First-principles data

BiCsF6 (space group R-3) | r²SCAN | ε_inf 2.22 | frequency of the lowest Γ-point optical mode 65 cm^-1 | wavenumber of the highest vibrational mode at the Brillouin zone center with TO–LO splitting 578 cm^-1
AlPtRhLi (space group F-43m) | phonons alone in PBEsol, at 300 K | electronic mean free path ℓ at T = 300 K 37.5 nm
Tl2SeBr4Cl2 (space group I4/mmm) | r2SCAN+rVV10 | electron effective mass for density of states calculations 1.09 mₑ | electron effective mass in the lightest direction 0.37 mₑ | maximum directional electron effective mass 0.57 mₑ | vertical energy gap from the conduction band edge to the next band up 1.34 eV | valence-band DOS effective mass 5.23 mₑ | lowest hole effective mass in any crystal direction 1.22 mₑ
AgBr (space group P-3m1) | r²SCAN | hole effective mass in the heaviest direction 2.63 mₑ | VB1–VB2 splitting at the VBM 0.10 eV | minimum energy separation to the next conduction band for states near the CBM 2.85 eV | minimum energy spacing between the highest and second-highest valence bands near the band edge 0.00 eV | r2SCAN mean in-plane electron effective mass me* 0.35 mₑ; vs expt.: AgBr (Fm-3m): hole mass 0.79 m_e (single crystal, polaron mass; one of two values from band anisotropy, cyclotron resonance)
YbMgBi2 (space group P4/nmm) | r²SCAN (remark: the magnetic order is undecided) | largest atom-resolved magnetic moment 0.08 Bohr magnetons | magnetisation μ0M 0.01 T | absolute spin polarisation at the Fermi level 70 % | E(lowest non-FM order) − E(FM) 0.0 meV per magnetic atom
ScZn2SbO6 (space group R3) | r²SCAN (remark: without LO-TO splitting) | top zone-centre optical mode 720 cm^-1
rock-salt SrO | optB86b-vdW | calculated electronic band gap 3.31 eV; vs expt.: band gap 5.8 eV
NiCuAl2Si2 (space group P-4m2) | r²SCAN | net magnetization 0.00 μ_B/atom